Crystal  Symmetry  Case  Functional  Remark  net reaction energy per atom removed [eV]
SnF4 (001)  -  reaction Sn* + 4 F* + 4 Hhfac(g) → Sn vacancy + Sn(hfac)4(g) + 4 HF(g) at a top Sn atom (originally bonded to 6 F), surface unit cell of 1.65 nm²  rev-vdW-DF2//r²SCAN+rVV10  r2SCAN+rVV10 missed its lab check on which materials etch  3.24
bulk MgCl2  R-3m  etch reaction MgCl2(s) + Hhfac(g) → MgCl(hfac)(g) + HCl(g)  rev-vdW-DF2//r²SCAN+rVV10  only r2SCAN+rVV10 has a lab check's verdict  1.77
GaF3(01-12) at its fivefold site  -  reaction Ga* + 3 F* + 3 HCl(g) → Ga vacancy + GaCl3(g) + 3 HF(g) at a top Ga atom (originally bonded to 5 F), 2.01 nm² cell  r²SCAN+rVV10  this method missed its lab check on which materials etch  3.61
NiCl2 (10-14)  -  reaction Ni* + 2 Cl* + 2 HI(g) → Ni vacancy + NiI2(g) + 2 HCl(g) at a top Ni atom (originally bonded to 5 Cl), surface unit cell of 1.44 nm²  RPBE//r²SCAN+rVV10  r2SCAN+rVV10 missed its lab check on which materials etch  0.83
F-covered monoclinic ZrO2(-111), 18.0 F atoms/nm²  -  reaction Zr* + 4 F* + 4 HCOOH(g) → Zr vacancy + Zr(HCOO)4(g) + 4 HF(g) at a top Zr atom (originally bonded to already come out onto the surface, 6.4 Å from its site, and has 6 F), rebuilt surface structure, A_cell = 1.33 nm²  rev-vdW-DF2//r²SCAN+rVV10  r2SCAN+rVV10 missed its lab check on which materials etch; the surface has many rebuilt forms, and lower ones may exist; the surface is metastable, as it has a lower form  3.05
F-covered monoclinic ZrO2(-111), 18.0 F atoms/nm²  -  reaction Zr* + 4 F* + HCOOH(g) → Zr vacancy + ZrF3(HCOO)(g) + HF(g) at a top Zr atom (originally bonded to already come out onto the surface, 6.4 Å from its site, and has 6 F), rebuilt surface structure, A_cell = 1.33 nm²  ωB97M-V//r²SCAN+rVV10  r2SCAN+rVV10 missed its lab check on which materials etch; the surface has many rebuilt forms, and lower ones may exist; the surface is metastable, as it has a lower form  2.74
α-AlF3(01-12) with one extra AlF3 formula unit  -  reaction Al* + 3 F* + 2 Sn(acac)2(g) → AlF(acac)2(g) + 2 SnF(acac)(g) at the added Al atom (originally bonded to 5 F), surface unit cell of 1.92 nm²  ωB97M-V//r²SCAN+rVV10  r2SCAN+rVV10 missed its lab check on which materials etch  1.84
ZnO bulk phase  P63mc  etch reaction ZnO(s) + 2 Hhfac(g) → Zn(hfac)2(g) + H2O(g)  rev-vdW-DF2//r²SCAN+rVV10  only r2SCAN+rVV10 has a lab check's verdict; a structure isn't fully relaxed  0.08
YF3 (010)  -  reaction Y* + 3 F* + CH4(g) → Y vacancy + YF2(CH3)(g) + HF(g) at a top Y atom (originally bonded to 8 F), surface unit cell of 1.66 nm²  RPBE//r²SCAN+rVV10  r2SCAN+rVV10 missed its lab check on which materials etch  6.16
AlOF in amorphous form  -  reaction Al* + 3 F* + Hhfac(g) → Al vacancy + AlF2(hfac)(g) + HF(g) at a top Al atom (originally bonded to 4 F and 2 O), rebuilt surface structure, A_cell = 1.39 nm²  HSE06-D3(BJ)//r²SCAN+rVV10  r2SCAN+rVV10 missed its lab check on which materials etch; one site of one small amorphous model  4.34
β-ZrF4 (100) facet  -  reaction Zr* + 4 F* + 4 SiH4(g) → Zr vacancy + ZrH4(g) + 4 SiH3F(g) at a top Zr atom (originally bonded to 6 F), surface unit cell of 1.54 nm²  r²SCAN+rVV10  this method missed its lab check on which materials etch  8.51
clean α-Al2O3(0001)  -  reaction Al* + 3 HCl(g) + 2 pyridine(g) → Al vacancy holding 3 H + AlCl3(py)2(g) (py = pyridine) at a top Al atom (originally bonded to 3 O), surface unit cell of 1.37 nm²  ωB97M-V//r²SCAN+rVV10  not checked against measurements  -3.76